First-principles data

Crystal, Case, Theory, Remark, O 1s XPS binding energy shift (initial-state approximation) referenced to the mean of all O sites in the defect-free film [eV], Initial-state chemical shift of the O 1s XPS binding energy from the same atom's defect-free value [eV]
amorphous InGaZnO4 with a low mass density of 4.75 g cm⁻³, "O atom (bonded to 2 In and 1 Ga; to 2 In, 1 Ga and 1 Zn without the defect; 3.26 Å from the defect) at interstitial H (charge -1; as a hydroxyl; nearest metals Zn at 2.3 Å, Ga at 2.3 Å, In at 2.6 Å, In at 2.8 Å and In at 2.8 Å)", r2SCAN, "not checked against measurements; a learned potential made the glass; it may ionize in a larger cell; metals trap two of the electrons, and in HSE06 such forms are almost never as stable as charge +1; includes a lasting rearrangement of the glass; without the cell's charged background, about 0.2 eV higher per unit of positive charge; with the core hole its sign may differ", -0.14, -0.28